First-principles data

According to r²SCAN, KPbVO4 (space group Pnma, #62) has a density of 5.32 g/cm³, an energy above competing phases of -16 meV/atom and a cohesive energy of 5.05 eV/atom.
At the r²SCAN level, Nb3Al2C (space group P4132, #213) shows a density of 6.41 g/cm³, an energy above competing phases of -24 meV/atom, a cohesive energy of 6.24 eV/atom and a states at Fermi level of 0.29 per eV per atom.
According to r²SCAN, Ti5FeSb2 (space group I4/mcm, #140) has a density of 6.43 g/cm³, an energy above competing phases of 31 meV/atom, a cohesive energy of 4.59 eV/atom and a states at Fermi level of 0.92 per eV per atom.
According to r2SCAN+rVV10, HoH2Cl (space group R-3m, #166) has a density of 6.00 g/cm³ and an energy above competing phases of -20 meV/atom.
At the r2SCAN+rVV10 level, cesium hydrosulfide (space group P21/m, #11) shows a density of 3.10 g/cm³, an energy above competing phases of 37 meV/atom and a cohesive energy of 3.00 eV/atom.
At the r²SCAN level, AgIr2O6 (space group P-31m) shows a density of 8.97 g/cm³, an energy above competing phases of 54 meV/atom, a cohesive energy of 4.43 eV/atom and a states at Fermi level of 0.45 per eV per atom.
At the r²SCAN level, KPtN (space group P42/mmc) shows a density of 6.68 g/cm³, an energy above competing phases of 89 meV/atom, a cohesive energy of 3.96 eV/atom and a states at Fermi level of 0.22 per eV per atom.
At the r²SCAN level, RbAgBi2O4 (space group C2/m, #12) shows a density of 6.67 g/cm³, an energy above competing phases of 42 meV/atom and a cohesive energy of 3.58 eV/atom.
At the r2SCAN+rVV10 level, C4O2N10 (space group P21/c, #14) shows a density of 1.78 g/cm³, an energy above competing phases of 589 meV/atom and a cohesive energy of 4.98 eV/atom.
According to r²SCAN, Ti7Sn3O20 (space group Cmmm) has a density of 5.13 g/cm³, an energy above competing phases of 37 meV/atom and a cohesive energy of 6.16 eV/atom.
According to r²SCAN, Sr2GeSe4 (space group Ama2, #40) has a density of 4.54 g/cm³, an energy above competing phases of -16 meV/atom and a cohesive energy of 4.02 eV/atom. In the lab, it shows a density of 4.66 g/cm³ (orthorhombic, calculated from lattice parameters).
At the r²SCAN level, ZnAl2Se2S2 (space group C2, #5) shows a density of 3.59 g/cm³, an energy above competing phases of 9 meV/atom and a cohesive energy of 3.89 eV/atom.
According to r2SCAN+rVV10, Ti3TaIn2C2 (space group P3m1, #156) has a density of 8.03 g/cm³, an energy above competing phases of 1 meV/atom, a cohesive energy of 6.23 eV/atom and a states at Fermi level of 0.33 per eV per atom.
At the r²SCAN level, Nb2PdSn (space group Immm, #71) shows a density of 9.67 g/cm³, an energy above competing phases of 15 meV/atom, a cohesive energy of 5.37 eV/atom and a states at Fermi level of 0.72 per eV per atom.
At the r²SCAN level, Mg2HfSn(SO4)6 (space group R3, #146) shows a density of 3.27 g/cm³, an energy above competing phases of -6 meV/atom and a cohesive energy of 4.83 eV/atom.
At the PBEsol level, Hf2Al3C4 (space group P63/mmc) shows a density of 7.72 g/cm³, an energy above competing phases of -4 meV/atom and a states at Fermi level of 0.10 per eV per atom.
At the r2SCAN+rVV10 level, Sb8Se3 (space group R-3m, #166) shows a density of 6.24 g/cm³, an energy above competing phases of 18 meV/atom, a cohesive energy of 2.86 eV/atom and a states at Fermi level of 0.06 per eV per atom.
At the r²SCAN level, Pt45Zn10Sb5N (space group P4/m) (no spin) shows a density of 17.90 g/cm³, a cohesive energy of 4.99 eV/atom and a states at Fermi level of 0.589 per eV per atom.
At the r2SCANh level, Zn15PdO16 (space group Cm) shows a density of 5.85 g/cm³ and an energy above competing phases of 66 meV/atom.
At the r2SCAN+rVV10 level, TaPt3 (space group Pmmn) shows a density of 20.60 g/cm³, an energy above competing phases of -79 meV/atom, a cohesive energy of 7.45 eV/atom and a states at Fermi level of 0.50 per eV per atom.
At the r²SCAN level, copper germanium sulfide (space group Imm2, #44) shows a density of 4.47 g/cm³, an energy above competing phases of 11 meV/atom, a cohesive energy of 3.83 eV/atom and a states at Fermi level of 0.04 per eV per atom. Measurements on Cu2GeS3 (tetragonal) find a density of 4.45 g/cm³.
At the r2SCANh level, HoAg8Al7O16 (space group P-3m1, #164) shows a density of 6.61 g/cm³ and an energy above competing phases of 73 meV/atom.
At the r²SCAN level, La6MgCo2 (space group Immm, #71) shows a density of 6.11 g/cm³, an energy above competing phases of 31 meV/atom, a cohesive energy of 3.90 eV/atom and a states at Fermi level of 1.14 per eV per atom.
According to r²SCAN, CdAlSbS (space group R3m, #160) has a density of 4.46 g/cm³, an energy above competing phases of 19 meV/atom and a cohesive energy of 3.12 eV/atom.